First-principles data

CuAl2 [I4/mcm], free-standing 0.8 nm thick (100) film, 8 atomic layers, both faces Al-terminated and cut 1.09 Å above the next Al layer, with 3.5 N atoms/nm² adsorbed in an ordered layer on the top face / RPBE on rescaled r2SCAN geometries (remark: this method missed its lab check on elements' work functions; partly reconstructed from the ideal cut) / work function (mean of the top and bottom faces) 4.22 eV
SiHCl₃* dissociation into SiCl₃* and H* on the Si-terminated (112) surface of tetragonal WSi₂ with 14.5 preadsorbed F atoms per nm², supercell area of 1.24 nm² / harmonic transition-state theory on rev-vdW-DF2 (remark: this method missed its lab check on clean surfaces' barriers; the layer has a lower arrangement that the search missed; the surface itself rearranges; counts from the reactant's rearranged layer; may include a further rebuilding of the surface; the barrier may be too low, as DFT didn't follow the whole path; may be too fast, as any rise to the separated fragments isn't counted) / log10 of the reaction probability per collision from the gas (300 °C, if the layer doesn't block it) -14.8
gallium nitride, K dopant on a Ga site, charge 0, spin 1, about Cs symmetry, nucleus: Ga with 4 N at 1.92 to 1.94 Å, 1.94 Å from the atom with the most spin, mean of 2 alike / DD-PBE0 on HSE06 geometries (remark: the isotropic part lacks core polarization) / isotropic ⁶⁹Ga hyperfine coupling a -43.4 MHz / axial ⁶⁹Ga hyperfine coupling b (A∥ = a + 2b) -0.62 MHz
aqueous-phase hydrolysis of the Si-O linkage by water in the SiF₃-OSiH₃ cluster representing SiO₂, neat H₂O, 6 added explicit H₂O, associative route other than the lowest-lying one located / PBE0-D3(BJ)/SMD//B3LYP-D4 (remark: this method missed its lab check; rough, as a constrained structure stands in for a saddle) / Gibbs energy barrier at 25 °C (largest rise from the reactants or any minimum reached first) 33.0 kJ/mol